{"formula": "BaMg2Si2", "sg": "I4/mmm", "case": "r2SCAN structure", "xc": "PBEsol", "ρ₀λ product along a (constant mean free path approximation) [×10⁻¹⁶ Ω m²]": 42.1, "resistivity–mean free path product for transport along c, constant-λ approximation [×10⁻¹⁶ Ω m²]": 42.3, "ρλ (constant λ, from direction-averaged σ) [×10⁻¹⁶ Ω m²]": 42.2}
{"formula": "near-interfacial O_i defect in an a-Al2O3/a-InGaZn4O7 stack", "case": "2.3 Å inside a-Al2O3 from interface 2, Al coordination number 3 (q = 0) and 3 (q = -2)", "xc": "HSE06", "remark": "one site in one model; the defect moves or rebonds away from this site; not converged with the cell's size; this method missed its lab check; includes rebonding", "mass-weighted displacement ΔQ between charge states 0 and -2 [amu^½ Å]": 14.2}